Computed values

r2SCAN+U+rVV10 predicts that Fr₂VCl₆ (space group I4/mmm, tetragonal) has a magnetisation of 0.043 T.

r2SCAN+U gives Rb₃NpBr₆ (space group P2₁/c, monoclinic) a magnetisation of 0.11 T.

DFT (r2SCAN) gives Eu₂O₂Te (space group I4/mmm, tetragonal) a magnetisation of 1.35 T and a spin polarisation at Fermi level of 75 %.

DFT (r2SCAN) predicts that Y₂Pd (space group I4/mmm, tetragonal) has a magnetisation of 0.17 T and a spin polarisation at Fermi level of 9 %.

DFT (r2SCAN) predicts that Ca4RhGe (space group C2/c) has a magnetisation of 0.028 T and a spin polarisation at Fermi level of -12 %.

r2SCAN+rVV10 gives Cs₂Np₂ZrSe₆ (space group C2/m, monoclinic) a magnetisation of 0.25 T.

DFT (r2SCAN) gives VFeNiSi (space group F4̄3m, cubic) a magnetisation of 0.21 T and a spin polarisation at Fermi level of 17 %.

r2SCAN+U gives BaLa2Mn2O7 (space group I4/mmm) a magnetisation of 0.58 T and a spin polarisation at Fermi level of 100 %.

r2SCAN+rVV10 gives Rb₃AcPu₂Te₆ (space group C2/m, monoclinic) a magnetisation of 0.24 T.

DFT (r2SCAN) gives CsCdZnF₆ (space group Imma, orthorhombic) a magnetisation of 0.076 T and a spin polarisation at Fermi level of -99 %.

DFT (r2SCAN) predicts that ScTaCoRu (space group P4mm) has a magnetisation of 0.20 T and a spin polarisation at Fermi level of 73 %.

r2SCAN+U predicts that NiInO₃ (space group Pnma, orthorhombic) has a magnetisation of 0.23 T and a spin polarisation at Fermi level of 100 %.